First-principles data

Compound  System  Functional  Result
second TS in the aqueous Si-Ge bond-breaking reaction between HF and the Si(OH)3-Ge(GeH3)3 cluster model of SiGe  3 further explicit waters, etchant at 1 mol/L, associative path; at this point: Si-Ge breaks  B3LYP-D4/C-PCM  d(Si–Ge) for the bond to the leaving group 2.935 Å; imaginary frequency magnitude 60 cm⁻¹
Int-1 on the aqueous F⁻ pathway breaking the Si-Ge bond of the cluster Si(OH)2F-GeH3 (model of SiGe)  3 further explicit waters, etchant at 1 mol/L, associative path; at this point: adduct  B3LYP-D4/C-PCM  d(Si–Ge) for the bond to the leaving group 2.397 Å
TS2 of the aqueous SiH(OH)2-GeH3 + H2O reaction assisted by NH3 (Si–Ge cleavage, cluster model of SiGe)  3 further explicit waters, etchant at 1 mol/L, associative path; at this point: Si-Ge breaks  B3LYP-D4/C-PCM  d(Si–Ge) for the bond to the leaving group 2.972 Å; imaginary frequency magnitude 121 cm⁻¹
third intermediate in the aqueous cleavage of the Si-Ge bond of Si(GeH3)(OH)2-GeH3 (a cluster model of SiGe) by HF with HCl  3 further explicit waters, etchant at 1 mol/L, its parts already together, associative path; at this point: with the bond broken and a new group on the center  B3LYP-D4/C-PCM  d(Si–Ge) for the bond to the leaving group 4.208 Å; Si–F distance to the incoming group 1.622 Å; angle between the newly formed bond and the leaving-group bond 79 deg
third transition state in the aqueous cleavage of the Si-Ge bond of SiH-Ge at a corner of a ten-atom cage cut from silicon and capped with H, as on a (111) face, with Si elsewhere (a cluster model of SiGe) by HF  3 further explicit waters, etchant at 1 mol/L, associative path; at this point: H transfer  B3LYP-D4/C-PCM  d(Si–Ge) for the bond to the leaving group 3.761 Å; imaginary frequency magnitude 1258 cm⁻¹
third transition state for cleavage of the Si–Ge bond in the SiGe cluster model Si(GeH3)(OH)F-GeH3 by HF2⁻ in aqueous solution  3 further explicit waters, etchant at 1 mol/L, associative path; at this point: H transfer  B3LYP-D4/C-PCM  d(Si–Ge) for the bond to the leaving group 4.153 Å; imaginary frequency magnitude 1102 cm⁻¹
third transition state for cleavage of the Si-Ge bond of Si(GeH3)2(OH)-GeH3, a cluster model of SiGe, by HF in the presence of H3O⁺ in aqueous solution  3 further explicit waters, etchant at 1 mol/L, its parts already together, associative path; at this point: 2 H transfers  B3LYP-D4/C-PCM  d(Si–Ge) for the bond to the leaving group 4.152 Å; imaginary frequency magnitude 743 cm⁻¹
Si(OH)F2-GeH3 cluster model of SiGe at the first transition state of silicon–germanium bond scission by OH⁻ in water  3 further explicit waters, etchant at 1 mol/L, associative path; at this point: Si-O forms and 2 H transfers  B3LYP-D4/C-PCM  d(Si–Ge) for the bond to the leaving group 2.374 Å; imaginary frequency magnitude 587 cm⁻¹; bond-forming Si–O distance 2.327 Å; ∠(incoming group···central atom–leaving group) 81 deg
the first transition state in the aqueous oxidation of the Si-Ge bond of Si(GeH3)3-GeH3 (a cluster model of SiGe) by H2O2 with NH3  3 further explicit waters, etchant at 1 mol/L, its parts already together, multistep oxidation; at this point: Si-O forms  B3LYP-D4/C-PCM  d(Si–Ge) for the bond to the leaving group 2.394 Å; imaginary frequency magnitude 73 cm⁻¹; bond-forming Si–O distance 2.238 Å; ∠(incoming group···central atom–leaving group) 85 deg
the second transition state in the aqueous oxidation of the Si-Ge bond of SiH(GeH3)2-GeH3 (a cluster model of SiGe) by H2O2 with NH3  3 further explicit waters, etchant at 1 mol/L, its parts already together, multistep oxidation; at this point: Ge-O forms, Si-Ge breaks and O-O breaks  B3LYP-D4/C-PCM  d(Si–Ge) for the bond to the leaving group 2.530 Å; imaginary frequency magnitude 452 cm⁻¹
first transition state for oxidising the Si-Ge bond of the cluster SiH2(GeH3)-GeH3 (modelling SiGe) with H2O2 in water  6 further explicit waters, etchant at 1 mol/L, multistep oxidation; at this point: Si-O forms and H transfer  B3LYP-D4/C-PCM  d(Si–Ge) for the bond to the leaving group 2.402 Å; imaginary frequency magnitude 64 cm⁻¹; bond-forming Si–O distance 2.033 Å; ∠(incoming group···central atom–leaving group) 85 deg